formula & symmetry & case & functional & remark & result \\
\hline
Au0.75Fe0.25 & Im-3m & random alloy & r²SCAN & The cell didn't keep the structure that is given, since it was strained by 20%, so its values are those of a distorted form & mean Au–Au bond distance in the given structure 2.89 Å; avg. interatomic distance for bonded Au–Fe pairs 2.84 Å; mean Fe–Fe bond distance in the given structure 2.73 Å \\
Ge₀.₇₅V₀.₂₅S & Pnma & substitutionally disordered alloy & r2SCAN+rVV10 & The cell didn't keep the structure that is given, since its atoms moved up to 1.7 Å from their sites and it was strained by 5%, so its values are those of a distorted form & avg. interatomic distance for bonded Ge–S pairs 2.60 Å; avg. interatomic distance for bonded V–S pairs 2.55 Å \\
Cu1.25In0.75O & Pn-3m & random alloy & r²SCAN & The cell didn't keep the structure that is given, since its atoms moved up to 2.3 Å from their sites and it was strained by 8%, so its values are those of a distorted form & avg. interatomic distance for bonded Cu–O pairs 1.87 Å; avg. interatomic distance for bonded In–O pairs 2.52 Å \\
Mg₁.₄₇₆Ni₀.₅₂₄Si & Fm-3m & substitutionally disordered alloy & r²SCAN & The cell didn't keep the structure that is given, since its atoms moved up to 1.8 Å from their sites, so its values are those of a distorted form & avg. interatomic distance for bonded Mg–Si pairs 2.78 Å; avg. interatomic distance for bonded Ni–Si pairs 2.49 Å \\
Ga0.625Mo0.375N & P63mc & random alloy & r²SCAN & The cell didn't keep the structure that is given, since its atoms lie 0.29 Å (rms) from their sites, so its values are those of a distorted form & avg. interatomic distance for bonded Ga–N pairs 1.97 Å; avg. interatomic distance for bonded Mo–N pairs 2.08 Å \\
Cd₀.₆₂₅Pb₀.₃₇₅S & P6₃/mmc & substitutionally disordered alloy & r2SCAN+rVV10 & The cell didn't keep the structure that is given, since the atoms of one kind of site moved 0.66 Å together, its atoms lie 0.49 Å (rms) from their sites and it was strained by 34%, so its values are those of a distorted form & avg. interatomic distance for bonded Cd–S pairs 2.76 Å; avg. interatomic distance for bonded Pb–S pairs 2.91 Å \\
Ge₀.₇₅Ag₀.₂₅S & Pnma & substitutionally disordered alloy & r2SCAN+rVV10 & The cell didn't keep the structure that is given, since its atoms moved up to 1.5 Å from their sites and it was strained by 4%, so its values are those of a distorted form & avg. interatomic distance for bonded Ge–S pairs 2.44 Å; avg. interatomic distance for bonded Ag–S pairs 2.86 Å \\
Pb0.622Ge0.378Se & Fm-3m & random alloy & r2SCAN+rVV10 & The cell didn't keep the structure that is given, since the atoms of one kind of site moved 0.12 Å together, so its values are those of a distorted form & avg. interatomic distance for bonded Pb–Se pairs 3.06 Å; avg. interatomic distance for bonded Ge–Se pairs 2.95 Å \\
Hg₀.₇₃₃Ru₀.₂₆₇S & F-43m & substitutionally disordered alloy & r2SCAN+rVV10 & The cell didn't keep the structure that is given, since its atoms moved up to 1.1 Å from their sites, so its values are those of a distorted form & avg. interatomic distance for bonded Hg–S pairs 2.63 Å; avg. interatomic distance for bonded Ru–S pairs 2.27 Å \\
In0.745Sb0.255P & F-43m & random alloy & r2SCAN+rVV10 & The cell didn't keep the structure that is given, since its atoms moved up to 1.5 Å from their sites, so its values are those of a distorted form & avg. interatomic distance for bonded In–P pairs 2.57 Å; avg. interatomic distance for bonded Sb–P pairs 2.70 Å \\
Hg0.867Ge0.133Te & F-43m & random alloy & r2SCAN+rVV10 & The cell didn't keep the structure that is given, since its atoms lie 0.42 Å (rms) from their sites and it was strained by 5%, so its values are those of a distorted form & avg. interatomic distance for bonded Hg–Te pairs 2.85 Å; avg. interatomic distance for bonded Ge–Te pairs 2.83 Å \\
Zn₀.₈₆₇Sn₀.₁₃₃S & F-43m & substitutionally disordered alloy & r²SCAN & The cell didn't keep the structure that is given, since its atoms moved up to 1.1 Å from their sites, so its values are those of a distorted form & avg. interatomic distance for bonded Zn–S pairs 2.35 Å; avg. interatomic distance for bonded Sn–S pairs 2.74 Å \\
V0.125Ti0.875O2 & P42/mnm & random alloy & r2SCAN+U & The cell didn't keep the structure that is given, since the atoms of one kind of site moved 0.10 Å together, so its values are those of a distorted form & avg. interatomic distance for bonded V–O pairs 1.94 Å; avg. interatomic distance for bonded Ti–O pairs 1.96 Å \\
Pb0.867Cu0.133S & Fm-3m & random alloy & r2SCAN+rVV10 & The cell didn't keep the structure that is given, since its atoms moved up to 1.4 Å from their sites, so its values are those of a distorted form & avg. interatomic distance for bonded Pb–S pairs 2.97 Å; avg. interatomic distance for bonded Cu–S pairs 2.87 Å \\
Ti₀.₅Re₀.₅ & P6₃/mmc & substitutionally disordered alloy & r²SCAN & The cell didn't keep the structure that is given, since the atoms of one kind of site moved 0.41 Å together, its atoms lie 0.37 Å (rms) from their sites and it was strained by 11%, so its values are those of a distorted form & mean Ti–Ti bond distance in the given structure 2.89 Å; avg. interatomic distance for bonded Ti–Re pairs 2.82 Å; mean Re–Re bond distance in the given structure 2.84 Å \\